Simulation summary

Calculations on manganese substituted for nickel at the (101) twin boundary in MnP-structured NiSi (1.98 solute atoms per nm²) with LDA + Landauer transport (remark: the same calculation in r2SCAN missed its lab check on pure metals' clean boundaries; a lower structure may exist; the solute hardly binds there; the solute's site lies off the boundary plane; the functionals differ widely on the added resistance; what a magnetic solute adds depends strongly on the functional; may not be converged) yield a spin-up channel area-specific resistance of 2.99 fΩ m² and a RA of the spin-down channel alone of 4.67 fΩ m².
Calculations on the Σ19 (331) twin boundary in B20 CoSi with r2SCAN + Landauer transport (remark: this method missed its lab check on pure metals' clean boundaries; sensitive to the cell, as the crystal has few channels; may not be converged) yield a spin-up channel area-specific resistance of 112 fΩ m² and a RA of the spin-down channel alone of 120 fΩ m².
Calculations on Co at the Σ7(321)[-111] symmetric tilt GB in fcc Ir (substituting for Ir, 3.62 solute atoms per nm²) with LDA + Landauer transport (remark: the same calculation in r2SCAN missed its lab check on pure metals' clean boundaries; what a magnetic solute adds depends strongly on the functional; may not be converged) yield a spin-up channel area-specific resistance of 1.60 fΩ m² and a RA of the spin-down channel alone of 1.50 fΩ m².
Calculations on the Σ9 (221) symmetric tilt grain boundary about the [1-10] axis in CsCl-type NiAl with Co in place of Al (4.06 solute atoms per nm²) with PBEsol + Landauer transport (remark: the same calculation in r2SCAN missed its lab check on pure metals' clean boundaries; a lower structure may exist; the functionals differ widely on the added resistance; what a magnetic solute adds depends strongly on the functional; may not be converged) yield a spin-up channel area-specific resistance of 2.26 fΩ m² and a RA of the spin-down channel alone of 2.27 fΩ m².
With PBEsol + Landauer transport, we obtain for the Mn-decorated Σ19 (331)[1-10] symmetric tilt GB in face-centred cubic Cu (substituting for Cu, 0.9 solute atoms per nm²) (remark: the same calculation in r2SCAN missed its lab check on pure metals' clean boundaries; the functionals differ widely on the added resistance; what a magnetic solute adds depends strongly on the functional; may not be converged) a spin-up channel area-specific resistance of 0.503 fΩ m² and a RA of the spin-down channel alone of 0.649 fΩ m².
With PBEsol + Landauer transport, we obtain for Co_Si at the Σ9 (221)[1-10] STGB in fluorite-type CoSi2 (2.36 solute atoms per nm²) (remark: the same calculation in r2SCAN missed its lab check on pure metals' clean boundaries; a lower, rearranged form isn't counted; what a magnetic solute adds depends strongly on the functional; the functionals differ on the solute's moment; may not be converged; its magnetic state is unsure) a spin-up channel area-specific resistance of 5.41 fΩ m² and a RA of the spin-down channel alone of 5.41 fΩ m².
Calculations on Ru-site Mn in the Σ5 (210)/[001] symmetric tilt GB of RuAl with the CsCl structure (2.51 solute atoms per nm²) with r2SCAN + Landauer transport (remark: this method missed its lab check on pure metals' clean boundaries; what a magnetic solute adds depends strongly on the functional; may not be converged) yield a spin-up channel area-specific resistance of 4.13 fΩ m² and a RA of the spin-down channel alone of 4.48 fΩ m².